DFT results

- Sc2RuNi (P4/mmm): SevenNet-0 (machine-learned potential) volume 16.4 Å³ per atom
- Pt2SO (Fmmm): PET-OMAD-S (machine-learned potential) volume 15.2 Å³ per atom
- SnSi4C (Imm2): vdW-DF3-opt1 volume 18.6 Å³ per atom
- CsRb2BiF6 (R3): DFT-LDA volume 22.0 Å³ per atom